DFT results

(100)-oriented silicon with 13.5 × 10¹⁴ fluorine atoms/cm² added to its bare p(2×2) asymmetric-dimer surface, one impact of a neutral 50 eV Ar atom, incidence along the normal, impact parameter b = 1.30 Å to F at height 0.8 Å above the top and b = 1.50 Å to F at height 0.6 Å above the top, aimed 0.1 Å from the highest Si atom, slab at 0 K, at maximum projectile force by r²SCAN molecular dynamics (remark: the slab is thin for this impact; one trajectory, not a mean) → depth of the incident particle beneath the highest host atom (negative when above) -1.21 Å
bare amorphous InGaZnO4, one impact of a neutral 15 eV Ar atom, incident along the normal, aimed at a point 0.1 Å from the middle of the widest gap between the top atoms, on a line that passes 1.13 Å from O 1.8 Å below the top and 1.83 Å from Zn 2.4 Å below the top, slab at 0 K, depths below the host's highest atom, negative above it by r²SCAN molecular dynamics (remark: one trajectory, not a mean; a learned potential made the glass) → instantaneous depth of the bombarding particle 1.3 fs into the trajectory -1.34 Å, instantaneous depth of the bombarding particle 8.9 fs into the trajectory -0.69 Å, instantaneous depth of the bombarding particle 16.7 fs into the trajectory -0.04 Å, instantaneous depth of the bombarding particle 25.1 fs into the trajectory 0.60 Å, instantaneous depth of the bombarding particle 34.9 fs into the trajectory 1.18 Å, instantaneous depth of the bombarding particle 46.1 fs into the trajectory 1.69 Å